Computed values

LAK ΔSCF on r2SCAN geometries gives a Ta atom (bonded to 6 N at 2.13 to 2.35 Å; 1.9 Å into the electrode from the electrode's outer plane) in a stack of amorphous SiO2 sandwiched between TaN(001) electrodes with 4.0 additional O atoms/nm² (remark: atoms' shifts narrowly missed their lab check; one small model of the interface) a shift in Ta 4f core-electron binding energy (CEBE) on going from TaF5 gas (vacuum-level zero) to the solid (Fermi-level zero) of -12.02 eV and a relative Ta 4f binding energy (mean line inside the electrode set to zero) of -0.29 eV.
PBEsol ΔSCF on r2SCAN geometries predicts that a Ta atom (bonded to 6 N at 2.18 to 2.34 Å and 2 Ta at 2.77 to 2.82 Å; 2.3 Å into the electrode from the electrode's outer plane) in a stack of amorphous Al2O3 sandwiched between TaN(001) electrodes with 4.8 additional O atoms/nm² (remark: atoms' shifts narrowly missed their lab check; one small model of the interface; the stack has a lower, rebuilt form) has a shift in Ta 4f core-electron binding energy (CEBE) on going from TaF5 gas (vacuum-level zero) to the solid (Fermi-level zero) of -11.60 eV, a relative Ta 4f binding energy (mean line inside the electrode set to zero) of -0.32 eV, an initial-state Ta 4f binding-energy shift with respect to the average line position in the electrode interior of -0.35 eV and a final-state (screening) contribution to the Ta 4f binding-energy shift, referenced to the electrode-interior average of 0.03 eV.
PBEsol ΔSCF on r2SCAN geometries predicts that a Ta atom (bonded to 5 N at 2.06 to 2.51 Å and 1 O at 2.13 Å; in the electrode's outer plane) in a stack of TaN(001)/m-HfO2(001)/TaN(001) stack (remark: atoms' shifts narrowly missed their lab check; one small model of the interface; the stack has a lower, rebuilt form) has a shift in Ta 4f core-electron binding energy (CEBE) on going from TaF5 gas (vacuum-level zero) to the solid (Fermi-level zero) of -10.96 eV, a relative Ta 4f binding energy (mean line inside the electrode set to zero) of 0.54 eV, an initial-state Ta 4f binding-energy shift with respect to the average line position in the electrode interior of 0.54 eV and a final-state (screening) contribution to the Ta 4f binding-energy shift, referenced to the electrode-interior average of 0.00 eV.
LAK ΔSCF on r2SCAN geometries predicts that the mean line of the regular Ta atoms 3 to 5.5 Å from the metal in the amorphous Ta2O5 in a stack of amorphous Ta2O5 sandwiched between TiN(001) electrodes with 5.2 additional O atoms/nm² (remark: one small model of the interface; the oxide's binding energies are probably too high) has a shift in Ta 4f core-electron binding energy (CEBE) on going from TaF5 gas (vacuum-level zero) to the solid (Fermi-level zero) of -9.83 eV.